Computed values

K3Y2AcO6 (space group C2/m) by DFT-r2SCAN → calculated bandgap energy 4.09 eV
Ti2PtSi2 (space group C2/m) by DFT-HSE06 → calculated bandgap energy 0.00 eV
LiHgCl3 (space group Cmc2_1) by r2SCAN+rVV10 → calculated bandgap energy 2.41 eV
CuAg2Zn (space group Imm2) by DFT-r2SCAN → calculated bandgap energy 0.00 eV
AgCuCdGeSe4 (space group I-4) by DFT-HSE06 → calculated bandgap energy 0.82 eV
RbTc2F11 (space group Ibam) by DFT-HSE06 → calculated bandgap energy 2.33 eV
Rb3TbY2Te6 (space group C2/m) by DFT-HSE06 (remark: 4f levels left out) → calculated bandgap energy 1.98 eV
CsK3Br4 (space group Cmmm) by DFT-HSE06 → calculated bandgap energy 5.51 eV